formula; system; theory; remark; result
perovskite SrTiO3 with 1 Ti replaced by Zn and 2 Sr by La in a supercell of 4 formula units; lowest-energy config. found, stress = 0, SG P1, pseudocubic a ≤ b ≤ c, single domain, 0 K, const. strain; PBEsol; "the same calculation in r2SCAN+rVV10 missed its lab check; the cell is polar, so this may be a frozen ferroelectric's response; omits the quantum motion that keeps real SrTiO3 non-polar"; "Tr(ε_static)/3 87.9; total (electronic + ionic) dielectric constant along a 152; static permittivity εb 53.4; static relative permittivity along the c axis 58.0"
previously adsorbate-free noncrystalline HfO2 surface in which 5.0 oxygen atoms per nm² have been exchanged for sulfur; periodic surface cell, 1.20 nm² in area; RPBE//r2SCAN+rVV10; "a rebuilt layer, which a real surface needn't reach; one patch of a glass that a learned potential made"; E_vac(modified) − E_vac(unmodified), each relative to the potential deep in the slab 0.94 eV